Calculated properties

B₄C (Cm), Si interstitial defect / DD-RSH-CAM (remark: the guest may have taken a host atom's site) / shortest Si–B separation, defect charge 0 1.86 Å / shortest Si–B separation, defect charge -2 1.84 Å
zinc-blende BP (F-43m), substitutional Si on the P site / HSE06 (remark: this charge state isn't settled) / shortest Si–B separation, defect charge +1 1.98 Å / Si displacement from the ideal lattice site, charge state +1 0.04 Å / shortest Si–B separation, defect charge 0 1.99 Å / Si displacement from the ideal lattice site, charge state 0 0.02 Å